Calculated properties

Task: estimate the r2SCAN ΔSCF on r2SCAN+rVV10 geometries result for an F atom (bonded to 3 La of the surface) of reacted F2 (split into 2 × F (on La)) on hydroxylated hexagonal La2O3(0001) (10.0 OH/nm²) (at a coverage of 0.83/nm²) (remark: not checked against measurements; one of several forms of this termination; the surface is metastable, as it has a lower form; other products may be lower).
Answer: initial-state part of the F 1s shift (relative to F bonded to F in gaseous F2) -6.15 eV

Q: What does r2SCAN ΔSCF on r2SCAN+rVV10 geometries give for an F atom (bonded to Ga of the surface) of the adsorbed product of the step WF6 → WF5* + F* on GaAs(110) (clean surface) (at a coverage of 0.74/nm²) (remark: not checked against measurements; the product may have lower forms)?
A: The initial-state part of the F 1s shift (relative to F bonded to W in gaseous WF6) is -3.39 eV.